Ta₂PdPtGe₂ in Pmc2₁; SG4; formation energy from the elements: -0.51 eV atom⁻¹
TaCr₃S₈ in R3̄m, parallel spins; DFT-HSE06; net magnetic moment μ: 0.64 μB/atom
Ti₂NiF₉ in P3̄m1; DFT-HSE06 (remark: doubtful); V/N: 14.6 A^3/atom
Rb₂NiF₄ in I4/mmm, parallel spins; DFT-r2SCAN; net magnetic moment μ: 0.29 μB/atom
ferroelectric LiTaO3 in R3c, +2% uniaxial strain along [1-100]; DFT-PBEsol (remark: doubtful); conduction-band effective mass: 0.84 m₀
CH₂N₄ in P1; GAM (remark: doubtful); direction-averaged hole mass mh (harmonic mean): 2.362 m₀
TiNi₅ in C2/m; DFT-HSE06 (remark: doubtful: it includes the strain energy of another functional's geometry); energy relative to the Cmmm phase: 14.69 meV atom⁻¹
SbS₂ in C2/m; M08-HX; calculated bandgap: 3.65 eV